[rSCAN] huntite-type LaFe3B4O12, +1.5% biaxial strain in the (0001) plane, other dimensions held (remark: not the ground state; doubtful): average electron effective mass = 7.33 m₀
[r²SCAN] LuSiGeNbO8 [I-4m2]: average electron effective mass = 2.58 m₀
[PBEsol] Cu2 Ga1 In1 O4 [P-3m1, No. 164], at 9 GPa: average electron effective mass = 0.48 m₀
[mBJ] I4 Zr1 [P-43m, No. 215] (remark: doubtful): average electron effective mass = 2.17 m₀
[WC] Cl2 I1 Rb3 [P-6m2, No. 187]: average electron effective mass = 0.39 m₀
[r²SCAN] Ba2 O9 Sn3 Sr1 [P4/mmm, No. 123], on the lattice of Ba2SrTi3O9: average electron effective mass = 0.26 m₀
[revPBE] Al4 Ca1 Pb1 S8 [P422, No. 89]: average electron effective mass = 2.92 m₀
[PBEsol] As1 Ga3 P2 [P3m1, No. 156], +1.6% biaxial strain in the (0001) plane: average electron effective mass = 0.18 m₀
[PBE] O6 Pb2 Sb1 Sc1 [Imm2, No. 44], -2.4% biaxial strain in the (100) plane, other dimensions held: average electron effective mass = 0.33 m₀
[revTPSS] Al1 O8 Si2 Ta1 [I-4m2, No. 119], on the lattice of ScSi2TaO8: average electron effective mass = 1.34 m₀
[PBE] Cu2Se [Pn-3m], at 3 GPa: average electron effective mass = 0.35 m₀
[RPBE] alpha-Al2O3: average electron effective mass = 0.37 m₀
[WC] Hf1 S4 Zr1 [P2/m, No. 10], -1% biaxial strain in the (100) plane (remark: doubtful): average electron effective mass = 0.48 m₀
[PBE] Pb4SSe3 [Pmmm] (remark: doubtful): average electron effective mass = 0.15 m₀
[PBEsol] Al1 In1 N3 Y1 [C2/m, No. 12]: average electron effective mass = 0.19 m₀
[PBEsol] Bi1 F12 Li2 P1 [P-1, No. 2]: average electron effective mass = 1.96 m₀
[PBE+D3(BJ)] Mg1 O2 Sn1 [P2_1/m, No. 11]: average electron effective mass = 0.67 m₀
[PBE] MgCu2TiO4 [C2/m], +2% biaxial strain in the (100) plane: average electron effective mass = 0.96 m₀
[r²SCAN] Nb1 O6 Rb2 Ta1 [Pmm2, No. 25], at 5 GPa: average electron effective mass = 0.49 m₀
[AM05] Ba1 O3 P1 [P2_1/c, No. 14] (remark: doubtful): average electron effective mass = 4.20 m₀
[r²SCAN] alpha-cristobalite-like CO2 [P4_12_12, No. 92], -2.4% biaxial strain in the (001) plane: average electron effective mass = 0.84 m₀
[LDA] Al2 B4 N5 P1 [P3m1, No. 156]: average electron effective mass = 0.19 m₀
[rev-vdW-DF2] Ge2 Sc2 Te5 [P-3m1, No. 164], at 6 GPa (remark: doubtful: the gap is so narrow that the bands may be inverted): average electron effective mass = 0.43 m₀
[GFN1-xTB (tight binding)] 14H-SiC: average electron effective mass = 0.64 m₀; vs measured: SiC (phase not stated): electron mass 0.6 m_e (mean value)